Simulation summary

Task: estimate the r2SCANh result for ordered AgGa0.125Al0.875O2 in P1, no. 1.
Answer: theoretical band gap 2.06 eV

Q: What does GW (G0W0 from r2SCAN) give for Sr2PdO3 in Immm, no. 71 (start: r²SCAN)?
A: The theoretical band gap is 2.17 eV.